Calculated properties

Calculations on a germanium-for-lithium substitution in ferroelectric LiTaO3 in No. 161 (chemical potentials referenced to the elemental phases) with HSE06 (remark: not checked against measurements) yield an energy of defect formation with the Fermi level at the gap centre of 0.85 eV.

Calculations on the gas-phase reaction GeH4 + (CH3)3CNH2 → GeH3NHC(CH3)3 + H2 with CCSD(T)//ωB97X-D3(BJ) yield an enthalpy change from reactants to products at 298 K of 9.3 kJ/mol.

Calculations on diffusion of interstitial calcium in cubic Y2O3 in No. 206 (path: the lowest for long-range travel, charge +2) with HSE06 (remark: not checked against measurements) yield a diffusion barrier of 1.62 eV, a pressure derivative of the migration barrier, dE_m/dP of 5.6 Å3, a lowest slope of migration energy vs. tensile biaxial strain in the (001) plane among hop orientations of -186 meV/%, a strain derivative of the migration barrier for biaxial strain in the (001) plane (tensile positive), maximum over orientations of 33 meV/%, a min. dE_m/dε over orientations (uniaxial stress ∥ [110], tensile ε > 0) of -159 meV/% and a max. dE_m/dε over orientations (uniaxial stress ∥ [110], tensile ε > 0) of 52 meV/%.

Calculations on the intermediate in the aqueous cleavage of the Ga-O bond of Ga(OH)2(H2O)-OZn(OH)(H2O)2 (a cluster model of an oxide of In, Ga, Zn or Sn, such as IGZO or ITO) by HCl (3 further explicit waters, etchant at 1 mol/L, its parts already together, a path on which the metal first binds the new group; at this point: with the bond whole and a new group other than water on the metal) with B3LYP-D4/C-PCM yield a length of the new Ga-Cl bond of 2.599 Å and an angle subtended at the central atom by the added group and the leaving group of 176 °.

Calculations on the reaction Si-N + CH3OH → Si-OCH3 + H-N of one molecule with one Si-N bond in Si2N2O in non-crystalline form (single typical site: bond length 1.72 Å, Si under attack with 4 N neighbors, departing N with 3 Si neighbors and angles to the bond of 118° and 128°) with r2SCAN+rVV10 (remark: barely checked against measurements; a learned potential made the glass; other bonds change too; probably about 0.2 eV too low, to judge by coupled cluster on molecules; the attacked bond doesn't fully break) yield an E_TS (vs. free gas + empty glass) of 3.31 eV and a barrier to reaction from the molecule's energetically most favourable state beside the bond of 0.66 eV.

With ωB97M-V//ωB97X-D3(BJ), we obtain for the gas-phase dissociative electron attachment e⁻ + ScCp2Br → ScCpBr + Cp⁻ (remark: not checked against measurements) an E_th (thermochemical, 0 K) of 2.30 eV.

With LAK on r2SCAN geometries, we obtain for an O atom (bonded to 2 In and 2 Ga; 3.93 Å from the defect) at an O vacancy (charge 0; the missing O was bonded to 4 In; nearest metals In at 1.8 Å, In at 2.0 Å, In at 2.4 Å, In at 2.6 Å and In at 3.3 Å) in amorphous ternary oxide containing indium and gallium in a mole ratio of 3 to 1 (remark: such values missed their lab check; a learned potential made the glass; it may ionize in a larger cell) a ¹⁷O C_Q of 3.06 MHz.

Calculations on O-vacancy defect near the interface between Al2SiO5 and GaN(0001) (4.0 Å from interface 1 into the amorphous Al2SiO5, Ga-polar (0001) GaN/Al2SiO5 interface, site with 2 Al + 1 Si neighbours) with TASK (remark: one site in one model; a metastable level in HSE06; a nearby site is lower; a lower state of another sort isn't counted; includes a wider rearrangement of the stack; a lower structure may be missing; the same calculation in HSE06 missed its lab check) yield a thermodynamic charge transition level ε(+2/+1) referenced to the GaN valence band maximum of 2.76 eV.

With r2SCAN, we obtain for the Mn-Mn pair (Mn on Ir's site) in Ir in Fm-3m (108-site supercell, 3.82 Å apart, on lattice sites 3.85 Å apart, sharing 4 host neighbours, parallel moments) (remark: this method missed its lab check on indium's pairs in Cu and Ag) a binding energy of the complex (positive if association is favoured) of -0.041 eV.

Calculations on an O vacancy close to the o-Hf0.5Zr0.5O2(100)/a-Al2O3 heterointerface (distance to interface 1 = 5.1 Å, in a-Al2O3, Al coordination number 3) with HSE06 (remark: one site in one model) yield a net spin magnetic moment in charge state 0 of 0.00 μ_B and a minimum Al–Al distance across the vacancy (q = 0) of 2.52 Å.

With TASK on r2SCAN geometries, we obtain for Cd-doped GaP (F-43m, 7.7×10²⁰ cm⁻³, 3.12% of Ga sites substituted) (periodic dopants in the neutral charge state, lattice vectors of the r2SCAN-relaxed undoped host, spin-orbit effects omitted) (remark: not checked against measurements) a position of the L conduction-band minimum relative to E_c before doping of 0.232 eV, a doping-induced shift of the L valley relative to the conduction band edge of -0.018 eV, an energy of the zone-centre electron valley measured from the conduction-band edge, without doping of 0.797 eV and a change with doping in the energy of the zone-centre valley relative to the conduction band edge of 0.011 eV.

Calculations on substitutional Mg on the Si site at the C core of the basal 90° Shockley partial dislocation in SiC in No. 186 (4H polytype, Burgers vector 1/3⟨1-100⟩, line along ⟨11-20⟩, glide plane (0001), core structure: glide set, with the double-period reconstruction, one defect per 12.3 Å of line) with r2SCAN (remark: this method missed its lab check in Si) yield a binding energy to the dislocation (positive = attractive) for a mid-gap Fermi level, charge state -1 at the core and -2 in the bulk of 0.92 eV, a defect–dislocation interaction energy at defect charge q = 0, with attraction counted as positive of 1.82 eV, a defect–dislocation interaction energy at defect charge q = -1, with attraction counted as positive of 1.34 eV and a defect–dislocation interaction energy at defect charge q = -2, with attraction counted as positive of 0.99 eV.

Calculations on Ge-H cleavage, Ge(SiH3)3-H cluster for SiGe, F⁻ with NH4⁺, aqueous (microsolvated by 3 additional H2O, c(preassociated etchant) = 1 mol/L, direct path without an adduct) with ωB97M-V/C-PCM//B3LYP-D4 (remark: this method missed its lab check; ωB97M-V's barriers for Ge and SiGe are far above those from measured etch rates) yield an overall free-energy barrier ΔG‡ (25 °C, largest climb from the reactants or any earlier minimum) of 157.6 kJ/mol and a common logarithm of the transition-state theory (TST) rate per bond per second with 1 molar pre-associated etchant at 25 °C of -14.8.

Calculations on the reaction Co(CH3CH(CH2)NC(CH3)NCH(CH3)CH3)* → Co* + CH3CH(CH2)NC(CH3)NCH(CH3)CH3* on Co/Si-terminated CoSi(100) precovered with 15.4 Si per nm² (1.56 nm² surface supercell) with harmonic transition-state theory on RPBE//rev-vdW-DF2 (remark: the surface itself rearranges; the layer rearranges into a higher form than its reference, and a lower one may exist; the layer is metastable) yield a decadic logarithm of the forward rate coefficient in s⁻¹ at 200 °C of 0.2, a decadic logarithm of the forward rate coefficient in s⁻¹ at 300 °C of 2.4 and a decadic logarithm of the forward rate coefficient in s⁻¹ at 400 °C of 3.9.

Calculations on a C atom (in C5H7O2; bonded to 3 H and C; C-C 1.49 Å) of reacted acetylacetone (enol) (split into C5H7O2 (on Hf) and H (on O)) on hydroxyl-covered m-HfO2(-111) with terminal OH at 2.3/nm², bridging OH at 2.3/nm² and H2O at 2.3/nm² (coverage 0.76 × 10¹⁴ cm⁻²) with PBEsol ΔSCF on r2SCAN+rVV10 geometries (remark: not checked against measurements; other products may be lower) yield a C 1s binding energy shift relative to C bonded to 3 H and C in gas-phase Hacac (1.50 Å from its heavy neighbor) of -1.37 eV.

Calculations on diffusion of the pair of substitutional C and a vacancy on Si sites along the coincidence interface of C54 TiSi2(001) with Si-terminated 3C-SiC(111) (lattice-matched with 3:7 surface cells at a relative rotation of 10.7°, SiC lattice strained 1.6% and 1%, lattice parameters ordered a < b < c) with RPBE (remark: the same calculation in r2SCAN missed its lab check; an idealized interface) yield an E_seg relative to the same defect in bulk TiSi2 (negative = bound) of -2.95 eV.